First-principles data

We ran r2SCAN meta-GGA on monoclinic La<sub>4</sub>CuIn (No. 15) and found that its bare Drude plasma energy is 2.27 eV, its minimum unscreened ħω_p over polarizations is 1.77 eV, its energy of the lowest plasmon mode is 11.36 eV, its Q<sub>LSP</sub> (−ε′/ε″) at 633 nm is 0.48, its solar absorptance α<sub>s</sub> (opaque) is 34 % and its visible light transmittance of a 10 nm film is 24 %.

We ran r2SCAN meta-GGA on ScZrS3 (P21/m) and found that its bare Drude plasma energy is 2.51 eV, its minimum unscreened ħω_p over polarizations is 1.13 eV, its energy of the lowest plasmon mode is 19.36 eV, its solar absorptance α<sub>s</sub> (opaque) is 70 %, its visible light transmittance of a 10 nm film is 77 % and its width of the hyperbolic region is 0.26 eV.

When tetragonal UCo<sub>2</sub>Ge<sub>2</sub> (No. 139) is calculated with r2SCAN meta-GGA, the bare Drude plasma energy is 3.99 eV, the minimum unscreened ħω_p over polarizations is 3.71 eV, the energy of the lowest plasmon mode is 16.76 eV, the solar absorptance α<sub>s</sub> (opaque) is 50 %, the visible light transmittance of a 10 nm film is 30 % and the width of the hyperbolic region is 0.00 eV.

When orthorhombic Zr<sub>2</sub>ZnAs (No. 38) is calculated with r2SCAN meta-GGA, the bare Drude plasma energy is 3.67 eV, the minimum unscreened ħω_p over polarizations is 3.12 eV, the energy of the lowest plasmon mode is 17.43 eV, the solar absorptance α<sub>s</sub> (opaque) is 51 %, the visible light transmittance of a 10 nm film is 33 % and the width of the hyperbolic region is 0.00 eV.

We ran r2SCAN meta-GGA on Ca2Pd4InGe3 (P-4m2) and found that its bare Drude plasma energy is 4.88 eV, its minimum unscreened ħω_p over polarizations is 3.48 eV, its energy of the lowest plasmon mode is 12.76 eV, its Q<sub>LSP</sub> (−ε′/ε″) at 633 nm is 0.99, its solar absorptance α<sub>s</sub> (opaque) is 31 % and its visible light transmittance of a 10 nm film is 40 %.

When orthorhombic Fe<sub>3</sub>Co (No. 63) is calculated with r2SCAN meta-GGA, the bare Drude plasma energy is 6.13 eV, the minimum unscreened ħω_p over polarizations is 5.95 eV, the energy of the lowest plasmon mode is 7.06 eV, the Q<sub>LSP</sub> (−ε′/ε″) at 633 nm is 0.07, the solar absorptance α<sub>s</sub> (opaque) is 38 % and the visible light transmittance of a 10 nm film is 23 %.

We ran r2SCAN meta-GGA on orthorhombic LaMgPd<sub>2</sub> (No. 59) and found that its bare Drude plasma energy is 4.08 eV, its minimum unscreened ħω_p over polarizations is 1.99 eV, its energy of the lowest plasmon mode is 8.93 eV, its Q<sub>LSP</sub> (−ε′/ε″) at 633 nm is 0.53, its solar absorptance α<sub>s</sub> (opaque) is 40 % and its visible light transmittance of a 10 nm film is 40 %.

We ran r2SCAN meta-GGA on monoclinic PdAg<sub>4</sub>Au (No. 12) and found that its bare Drude plasma energy is 7.06 eV, its minimum unscreened ħω_p over polarizations is 6.62 eV, its Q<sub>LSP</sub> (−ε′/ε″) at 633 nm is 1.0, its solar absorptance α<sub>s</sub> (opaque) is 26 %, its visible light transmittance of a 10 nm film is 39 % and its width of the hyperbolic region is 0.00 eV.

When Hf3Pt12Au (P4/mmm) is calculated with r2SCAN meta-GGA, the bare Drude plasma energy is 3.77 eV, the minimum unscreened ħω_p over polarizations is 2.75 eV, the solar absorptance α<sub>s</sub> (opaque) is 42 %, the visible light transmittance of a 10 nm film is 13 %, the width of the hyperbolic region is 0.00 eV and the avg. Im ε<sub>inter</sub> for λ from 800 to 2500 nm is 30.

We ran r2SCAN meta-GGA on orthorhombic Ti<sub>4</sub>ZnBi (No. 65) and found that its bare Drude plasma energy is 3.14 eV, its minimum unscreened ħω_p over polarizations is 2.45 eV, its energy of the lowest plasmon mode is 16.69 eV, its solar absorptance α<sub>s</sub> (opaque) is 47 %, its visible light transmittance of a 10 nm film is 24 % and its width of the hyperbolic region is 0.00 eV.

We ran r2SCAN meta-GGA on tetragonal Ti<sub>2</sub>Co<sub>2</sub>CuAl<sub>5</sub> (No. 127) and found that its bare Drude plasma energy is 2.34 eV, its minimum unscreened ħω_p over polarizations is 2.27 eV, its energy of the lowest plasmon mode is 16.91 eV, its Q<sub>LSP</sub> (−ε′/ε″) at 633 nm is 0.15, its solar absorptance α<sub>s</sub> (opaque) is 41 % and its visible light transmittance of a 10 nm film is 23 %.

When Sc3TiCu2 (P4mm) is calculated with r2SCAN meta-GGA, the bare Drude plasma energy is 3.16 eV, the minimum unscreened ħω_p over polarizations is 1.65 eV, the energy of the lowest plasmon mode is 13.31 eV, the Q<sub>LSP</sub> (−ε′/ε″) at 633 nm is 0.32, the solar absorptance α<sub>s</sub> (opaque) is 44 % and the visible light transmittance of a 10 nm film is 36 %.